DFT results

Within HSE06, In$_2$Se$_6$Zn$_3$ (R3, no. 146) is found to have a formation energy of -0.77 eV per atom.
Within r2SCAN+U, CuO$_6$V$_2$ (P-1, no. 2) is found to have a formation energy of -1.99 eV per atom.
Lu$_2$O$_6$W (P2/c, no. 13) was studied in HSE06, where its formation energy equals -3.08 eV per atom.
PrMgSn (I4/mmm) was studied in r2SCAN, where its formation energy equals -0.70 eV per atom.